compound	symmetry	case	theory	remark	result
MnFe5Pt2	I4/mmm	-	PET-OMat-S (machine-learned potential)	-	C44 83.26 GPa; Hill-averaged Poisson ratio 0.310; polycrystalline longitudinal sound velocity 4.008 km/s; isotropic aggregate VS 2.104 km/s; Debye temperature derived from elastic moduli 297.8 K
PdAu₃Ga₆	P3m1, No. 156	-	MACE-MPA-0 (machine-learned potential)	-	C44 20.75 GPa; Hill-averaged Poisson ratio 0.431
Ni₉ZnSb₂	P4/mmm, No. 123	-	SevenNet-0 (machine-learned potential)	-	C44 64.15 GPa; Hill-averaged Poisson ratio 0.370; polycrystalline longitudinal sound velocity 5.224 km/s; isotropic aggregate VS 2.373 km/s; Debye temperature derived from elastic moduli 344.4 K
TlInF₆	R3̄, No. 148	keeping the TlGaF₆ lattice	SevenNet-0 (machine-learned potential)	-	C44 28.69 GPa; Hill-averaged Poisson ratio 0.322; polycrystalline longitudinal sound velocity 2.851 km/s; isotropic aggregate VS 1.460 km/s; Debye temperature derived from elastic moduli 198.7 K
Mn₄CuGaC₂	P6̄m2, No. 187	-	MACE-MPA-0 (machine-learned potential)	-	C44 72.20 GPa; Hill-averaged Poisson ratio 0.246; polycrystalline longitudinal sound velocity 5.644 km/s; isotropic aggregate VS 3.274 km/s; Debye temperature derived from elastic moduli 487.3 K
Li2PtIn	F-43m	-	DFT (PBEsol)	-	C44 48.87 GPa; Hill-averaged Poisson ratio 0.365
SrTiP₂O₈	P3̄m1, No. 164	-	MACE-MPA-0+D3(BJ) (machine-learned potential)	-	C44 46.25 GPa; Hill-averaged Poisson ratio 0.336; polycrystalline longitudinal sound velocity 5.827 km/s; isotropic aggregate VS 2.894 km/s; Debye temperature derived from elastic moduli 409.2 K
LaNiO₆Cl	P312, No. 149	-	DFT (PBEsol)	not the ground state	C44 56.26 GPa; largest local magnetic moment (spin contribution) 1.501 Bohr magnetons; Hill-averaged Poisson ratio 0.340; polycrystalline longitudinal sound velocity 6.450 km/s; isotropic aggregate VS 3.175 km/s; Debye temperature derived from elastic moduli 467.0 K
MgBi2O6	P-31m	-	PBEsol+D3	-	C44 51.32 GPa; Hill-averaged Poisson ratio 0.312; polycrystalline longitudinal sound velocity 4.708 km/s; isotropic aggregate VS 2.459 km/s; Debye temperature derived from elastic moduli 349.0 K
LaPbBi₂	P4/mmm, No. 123	-	PET-OMat-S (machine-learned potential)	-	C44 25.90 GPa; Hill-averaged Poisson ratio 0.348; polycrystalline longitudinal sound velocity 2.672 km/s; isotropic aggregate VS 1.290 km/s; Debye temperature derived from elastic moduli 136.7 K
PbIn₂O₄	Fd3̄m, No. 227	-	r2SCAN meta-GGA	-	C44 26.74 GPa; Hill-averaged Poisson ratio 0.410; polycrystalline longitudinal sound velocity 4.628 km/s; isotropic aggregate VS 1.810 km/s; Debye temperature derived from elastic moduli 246.0 K
Hf3Ta2AlC2	P3m1	-	PET-OMat-S (machine-learned potential)	doubtful: the cell is unstable against strain in DFT	C44 51.21 GPa; Hill-averaged Poisson ratio 0.302; polycrystalline longitudinal sound velocity 4.426 km/s; isotropic aggregate VS 2.357 km/s; Debye temperature derived from elastic moduli 309.2 K
LaCoGa₆	P4/mmm, No. 123	-	PET-OMat-S (machine-learned potential)	-	C44 40.96 GPa; Hill-averaged Poisson ratio 0.278; polycrystalline longitudinal sound velocity 4.383 km/s; isotropic aggregate VS 2.429 km/s; Debye temperature derived from elastic moduli 304.1 K
MgHgPb₂As₄	I4̄, No. 82	-	GAM	-	C44 23.47 GPa; Hill-averaged Poisson ratio 0.277; polycrystalline longitudinal sound velocity 3.070 km/s; isotropic aggregate VS 1.706 km/s; Debye temperature derived from elastic moduli 177.3 K
PtCo₄Pd	P3m1, No. 156	-	PET-OMat-S (machine-learned potential)	-	C44 55.69 GPa; Hill-averaged Poisson ratio 0.323; polycrystalline longitudinal sound velocity 5.062 km/s; isotropic aggregate VS 2.589 km/s; Debye temperature derived from elastic moduli 370.4 K
Ni₅Cu₇	P3m1, No. 156	-	EAM (force field)	-	C44 46.10 GPa; Hill-averaged Poisson ratio 0.329; polycrystalline longitudinal sound velocity 5.135 km/s; isotropic aggregate VS 2.595 km/s; Debye temperature derived from elastic moduli 383.2 K